DFT results

When Ti2Bi2O7 in P4_12_12, No. 92 is calculated with r2SCANh, the average volume per atom is 12.8 Å^3/atom.
We ran r2SCANh on AlHgSbTe in Pmm2, No. 25 and found that its average volume per atom is 32.2 Å^3/atom.
We ran r2SCAN+U on TaTi2Cu4LaO12 in P-1, No. 2 and found that its average volume per atom is 10.7 Å^3/atom.
We ran DFT-r2SCAN on Au4Ta3Mg3 in P4/mmm, No. 123 and found that its average volume per atom is 17.7 Å^3/atom.
When HfGeS3 in Pnma is calculated with DFT-r2SCAN, the average volume per atom is 24.2 Å^3/atom.
We ran DFT-HSE06 on ZnRu3Si4 in P-4n2, No. 118 and found that its average volume per atom is 13.4 Å^3/atom.
We ran r2SCAN+U on RbCrV3O8 in Cm and found that its average volume per atom is 11.3 Å^3/atom.
When SnIn2HgP4 in I-4, No. 82 is calculated with DFT-HSE06, the average volume per atom is 25.5 Å^3/atom.
We ran DFT-r2SCAN on ScMgPt2 in Fm-3m and found that its average volume per atom is 16.6 Å^3/atom.
We ran DFT-r2SCAN on Re3AgBa6Li2N12 in P2_1/m, No. 11 and found that its average volume per atom is 17.6 Å^3/atom.
When AlNa2K3Ge2S8 in C2, No. 5 is calculated with DFT-r2SCAN, the average volume per atom is 27.4 Å^3/atom.
When Cu4AgSn in F-43m is calculated with DFT-r2SCAN, the average volume per atom is 14.2 Å^3/atom.